{"compound": "VCuK₂Se₂S₂", "space_group": "P1̄", "method": "r2SCAN meta-GGA", "shear modulus μ [GPa]": 11, "Young's modulus of elasticity [GPa]": 29}
{"compound": "TaAuCu₂Te₄", "space_group": "P3̄m1", "method": "r²SCAN+rVV10", "density [g/cm^3]": 8.94, "energy relative to the most stable decomposition products [meV atom⁻¹]": 241, "cohesive energy Ec [eV per atom]": 3.83, "DOS(EF) [per eV per atom]": 0.44}
{"compound": "CsFeF6", "space_group": "R-3", "method": "r²SCAN+U", "density [g/cm^3]": 3.77, "energy relative to the most stable decomposition products [meV atom⁻¹]": -73}
{"compound": "Cd₃Si₆As₈", "space_group": "P4₃32", "method": "r²SCAN+rVV10", "shear modulus μ [GPa]": 27, "Young's modulus of elasticity [GPa]": 70}
{"compound": "Mo₈BS₁₆Cl₃", "space_group": "R32", "method": "r²SCAN+rVV10", "net spin moment [μB per atom]": 0.00}
{"compound": "Sc₂TeS", "space_group": "P6₃/mmc", "system": "spin-orbit: if heavy", "method": "the Boltzmann equation for a metal (on r²SCAN's electron-phonon coupling, with PBEsol's spin-orbit correction)", "phonon-limited electrical resistivity at 300 K (r2SCAN, including any spin-orbit correction) [micro-ohm cm]": 40.50, "phonon-limited resistivity along the most conductive direction at 300 K [micro-ohm cm]": 32.53, "ρ_max/ρ_min over crystal directions": 2.44, "electron MFP at 300 K (r²SCAN, incl. SOC correction if any) [nm]": 12.3, "electron transport relaxation time τtr at 300 K (Drude model, r2SCAN, incl. any SOC correction) [fs]": 27.7, "line resistivity at 8 nm linewidth and 300 K (square cross-section, r2SCAN with any spin-orbit coupling correction) [micro-ohm cm]": 68.1}
{"compound": "NbCd4", "space_group": "I4/mmm", "method": "r2SCAN meta-GGA", "volume [Å³/atom]": 20.0}
{"compound": "ScBiSe₃", "space_group": "R3m", "method": "r2SCAN meta-GGA", "volume [Å³/atom]": 27.4}
{"compound": "YInO2", "space_group": "R3m", "method": "r2SCAN meta-GGA", "density [g/cm^3]": 5.41, "energy relative to the most stable decomposition products [meV atom⁻¹]": 292, "cohesive energy Ec [eV per atom]": 5.56}
{"compound": "CdCs₂GeO₄", "space_group": "Pca2₁", "method": "r²SCAN+rVV10", "bulk modulus [GPa]": 57}
{"compound": "CsSc2SbO6", "space_group": "R-3", "system": "(0001) surface", "method": "r2SCAN meta-GGA", "remark": "may be polar", "surface energy [J/m²]": 0.80}
{"compound": "(100) AlCuO₂ surface", "space_group": "Pna2₁", "method": "r2SCAN meta-GGA", "surface energy [J/m²]": 1.24}